Calculated properties

Calculations on the aqueous cleavage of the Ga-O bond of Ga(OH)2(H2O)-OGa(OH)2(H2O) (a cluster model of Ga2O3) by acid hydrolysis with H3O⁺ (3 further explicit waters, etchant at 1 mol/L, hydrolysis) with r2SCAN-D4/SMD//B3LYP-D4 (remark: this method missed its lab check; includes the metal's uptake of water; the metal may hold too few waters; forms with a further bridge, which can be much lower, were left out) yield a Gibbs energy of the reactant complex relative to the separated reactants (25 °C) of -23.0 kJ/mol, a Gibbs energy of the transition state relative to the separated reactants (Ga-O breaks, 25 °C) of 12.1 kJ/mol and a Gibbs energy of the product complex relative to the separated reactants (25 °C) of -11.4 kJ/mol.
With PBEsol (partly with r2SCAN force constants) + T-matrix and Boltzmann transport, we obtain for Be_{C} in 3C-silicon carbide [F-43m, #216] (neutral charge state, spin magnetic moment 2 μ_B) (remark: the same calculation in r2SCAN missed its lab check; leaves out scattering by the defect's spin or reorientation; may not be converged in the phonon mesh; from a small supercell, whose images affect the defect strongly) a threshold defect concentration (lowering the lattice thermal conductivity at 300 K by 10%) of 1.3e+18 cm⁻³ and a threshold defect concentration (lowering the lattice thermal conductivity at 300 K by 50%) of 2.6e+19 cm⁻³.
Calculations on the reaction O-H* + HfCpCl3 → O-Hf(C5H5)Cl2* + HCl (HfCpCl3 = trichloro(cyclopentadienyl)hafnium) at a full inhibitor layer of (dimethylamino)trimethylsilane (bound by SiMe3(NMe2) + H* → SiC3H9* + C2H7N; 2.8 per nm²), less one molecule per cell, on a-SiO2 (4.1 OH/nm²) (surface cell area 1.45 nm², p = 10 Pa) with transition-state theory on rev-vdW-DF2//r2SCAN+rVV10 (remark: not checked against measurements; one patch of a glass that a learned potential made; the slab has a lower form; with estimated vibrations) yield a log10 of the net rate per site in s⁻¹, ignoring competing reactions (150 °C) of -3.1, a log10 of the net rate per site in s⁻¹, ignoring competing reactions (250 °C) of -2.9 and a log10 of the net rate per site in s⁻¹, ignoring competing reactions (350 °C) of -2.7.
Calculations on an In atom (bonded to 5 O at 2.07 to 2.26 Å) in low-density a-InGaZnO4 (ρ = 5.24 g/cm³) (quenched sample no. 5, free of defects) with LAK on r2SCAN geometries (remark: such values missed their lab check, which had only other elements; a learned potential made the glass) yield a quadrupole coupling C_Q of ¹¹⁵In of 205 MHz.
Calculations on wurtzite Al0.75Sc0.25N with 16.7% Y on the cation sublattice ((0001) monodomain film, in-plane biaxial strain +1%, a single quasi-random Al28Sc12Y8N48 configuration) with r²SCAN (remark: not checked against measurements) yield a piezoelectric constant e33 of 2.72 C/m², a piezoelectric constant e31 of -0.71 C/m², a piezoelectric constant e15 of -0.22 C/m² and a piezoelectric constant e31,f of a clamped film of -2.56 C/m².
With r2SCAN+rVV10, we obtain for H2 adsorbed on amorphous TiO2 with 4.1 OH per nm², carrying the product of Mo(CO)6 → Mo(CO)5* + CO (1.46 nm² cell) (remark: one patch of a glass that a learned potential made) a change in the cell's dipole moment on adsorption (positive if its positive end points outward) of 0.00 e Å, a zero-point correction to the adsorption energy of 0.05 eV and a harmonic entropy of adsorption (250 °C, 1 bar) of -66 J/(mol K).
With optB88-vdW//rev-vdW-DF2, we obtain for the decomposition of adsorbed Mo(HCl)NCl3 to adsorbed MoNCl3 and HCl over the Mo/N-terminated (001) surface of β-Mo2N (remark: this method puts whole depositions too far uphill) a reaction energy (each species adsorbed separately) of -0.39 eV.
With harmonic transition-state theory on RPBE//rev-vdW-DF2, we obtain for AlI* -> Al* + I* on Al/Ir-terminated IrAl (110) a log10 of the forward rate constant in s⁻¹ (200 °C) of 3.1, a log10 of the forward rate constant in s⁻¹ (300 °C) of 4.7, a log10 of the forward rate constant in s⁻¹ (400 °C) of 5.8, a log10 of the backward rate constant in s⁻¹ (300 °C, per site at unit coverages) of 10.2 and a log10 of the reaction probability per collision from the gas (300 °C) of 0.0.
Calculations on gaseous GaHMe2⁺ (doublet, cation of: hydridodimethylgallium) with ωB97X-D3(BJ) yield a zero-point energy of 2.079 eV.
With HSE06 ΔSCF on r2SCAN+rVV10 geometries, we obtain for a surface O atom (bonded to 2 H and Hf; donating an H bond to O; 0.1 Å above the adsorbate-free surface's top heavy atom) beside reacted HI (split into I (on Hf) and H (on O)) on hydroxylated monoclinic HfO2(-111) surface (2.3 terminal OH/nm², 2.3 bridging OH/nm²) (coverage = 0.76/nm2) (remark: its lab check passed, but had no case like this; other products may be lower) a core-level O 1s binding energy (from the vacuum level of the adsorbate-free surface, calibrated to one measured line) of 538.77 eV and a core-level O 1s binding-energy shift (relative to the substrate's own line) of 3.57 eV.
Calculations on Ti_{i} in sinoite (disilicon dinitride oxide) with HSE06 (remark: a lower state may be missing; this method missed its lab check on levels) yield an emission width at 300 K (hole capture at charge +1) of 0.63 eV.
With optB88-vdW//rev-vdW-DF2, we obtain for the transfer of one hydrogen atom from Co(CH2CHCH2)(CO)3* to the surface, leaving Co(CH2CHCH)(CO)3*, on Co/Si-terminated CoSi(100) with Si preadsorbed at an areal density of 14.1 nm⁻² (slab cell with a surface area of 1.56 nm²) (remark: the same calculation in rev-vdW-DF2 missed its lab check on clean surfaces' barriers; the surface itself rearranges; the clean surface was searched harder than the layer; the clean surface's cell may differ in width; it binds differently on the clean surface) an energy of the transition state less that on the clean surface, both relative to the gas of 1.41 eV.